First-principles data

initially clean asymmetric-dimer Si(100)-p(2×2) with H added to a coverage of 3.4 × 10¹⁴ atoms/cm², recoil ejection of SiH from the surface, kick along the outward normal to the group SiH as a whole, which has 3 Si-Si bonds to the surface and whose Si lies 1.39 Å below the highest atom, 1.18 nm² cell at 0 K | r2SCAN+rVV10 on r2SCAN geometries (remark: the same calculation in r2SCAN missed its lab check on differences between elements' cohesive energies) | frozen-atom removal energy (to take neutral SiH far away with every atom frozen) 7.10 eV